Simulation summary

| Formula | Space group | System | Theory | Formation energy per atom [eV/atom] | experimental value |
|---|---|---|---|---|---|
| Na3TlCeO5 | P-1, #2 | no spin | r2SCAN | -2.1 | - |
| Ti6Al2H | P-3m1, #164 | - | r2SCAN | -0.3 | - |
| Mo2FeSi2 | P4/mbm, #127 | - | r2SCAN | -0.3 | - |
| Cs2PdBi2 | Cmcm, #63 | - | r2SCAN+rVV10 | -0.4 | - |
| K2Hg2PtCl8 | C2/m, #12 | - | r2SCAN+rVV10 | -1.3 | - |
| LaTe | P63/mmc | - | r2SCAN | -1.8 | LaTe (Fm-3m): formation enthalpy -279.2 kJ/mol, or -1.447 eV/atom (298 K, Knudsen effusion mass spectrometry) |
| NbReO5Cl2 | P1 | - | r2SCAN+rVV10 | -1.9 | - |
| Cd3SbI3 | Pmm2, #25 | - | r2SCAN+rVV10 | -0.5 | - |
| Nb2CuGa3 | P63/mmc, #194 | - | r2SCAN | -0.4 | - |
| KNaO | Fddd | - | HSE06 | -1.0 | - |
| NaSr2TcO6 | P21/c, #14 | - | r2SCAN | -2.3 | - |
| RbLiSb2O6 | P-31m | - | r2SCAN+rVV10 | -1.9 | - |
| CaNiSi3 | I4mm, #107 | - | r2SCAN | -0.5 | - |
| K2Pt | Fm-3m | - | r2SCAN+rVV10 | 0.0 | - |
| MgCdZn2Te4 | I-4, #82 | - | r2SCAN+rVV10 | -0.6 | - |
| AgSbF9 | P1, #1 | - | r2SCAN+rVV10 | -1.7 | - |